DFT results

compound & space group & case & functional & remark & result \\
\hline
wurtzite GaN & - & substitutional Li on the Ga site, charge -2 & r2SCAN & such values missed their lab check & N 1s binding-energy shift from the defect-free crystal in the initial-state approximation (average of 4 atoms 2.0 Å from the defect center) -1.85 eV \\
beta-Si3N4 & - & pair made of substitutional C on the Si site and a N vacancy, charge -1, on the N site with 3 Si at 1.73 to 1.74 Å & r2SCAN & such values missed their lab check & N 1s initial-state CLS (binding-energy scale, perfect-crystal reference) of one atom at a distance of 2.0 Å from the defect centre -0.27 eV; initial-state N 1s ΔBE referenced to the defect-free host (1 atom, distance to defect center 2.1 Å, algebraic minimum over 2 nonequivalent sites at that distance) -0.44 eV; initial-state ΔE_B(N 1s) w.r.t. perfect crystal (one atom at r = 2.1 Å from defect center, higher-valued of 2 site types at this r) -0.31 eV; N 1s initial-state CLS (binding-energy scale, perfect-crystal reference) of one atom at a distance of 2.8 Å from the defect centre -0.32 eV; N 1s binding-energy shift from the defect-free crystal in the initial-state approximation (average of 2 atoms 2.9 Å from the defect center) -0.36 eV; N 1s initial-state CLS (binding-energy scale, perfect-crystal reference) of one atom at a distance of 3.3 Å from the defect centre -0.40 eV \\
sinoite (Si2N2O) & - & pair made of a N-on-O antisite and an O vacancy, charge -1 & r2SCAN & such values missed their lab check & N 1s initial-state CLS (binding-energy scale, perfect-crystal reference) of one atom at a distance of 1.7 Å from the defect centre -2.96 eV; N 1s binding-energy shift from the defect-free crystal in the initial-state approximation (average of 2 atoms 2.2 Å from the defect center) -0.87 eV; N 1s binding-energy shift from the defect-free crystal in the initial-state approximation (average of 2 atoms 2.6 Å from the defect center) -0.56 eV; N 1s binding-energy shift from the defect-free crystal in the initial-state approximation (average of 2 atoms 3.4 Å from the defect center) -0.94 eV; N 1s binding-energy shift from the defect-free crystal in the initial-state approximation (average of 2 atoms 3.5 Å from the defect center) -0.41 eV; N 1s binding-energy shift from the defect-free crystal in the initial-state approximation (average of 2 atoms 3.8 Å from the defect center) -0.86 eV \\
wurtzite AlN & P63mc & interstitial Al, charge -1 & r2SCAN & such values missed their lab check & N 1s initial-state CLS (binding-energy scale, perfect-crystal reference) of one atom at a distance of 1.8 Å from the defect centre -0.68 eV; initial-state N 1s ΔBE referenced to the defect-free host (1 atom, distance to defect center 2.5 Å, algebraic minimum over 2 nonequivalent sites at that distance) -0.73 eV; initial-state ΔE_B(N 1s) w.r.t. perfect crystal (one atom at r = 2.5 Å from defect center, higher-valued of 2 site types at this r) -0.66 eV; N 1s binding-energy shift from the defect-free crystal in the initial-state approximation (average of 2 atoms 2.9 Å from the defect center) -0.56 eV; N 1s binding-energy shift from the defect-free crystal in the initial-state approximation (average of 2 atoms 3.2 Å from the defect center) -0.09 eV; N 1s initial-state CLS (binding-energy scale, perfect-crystal reference) of one atom at a distance of 3.4 Å from the defect centre -0.95 eV \\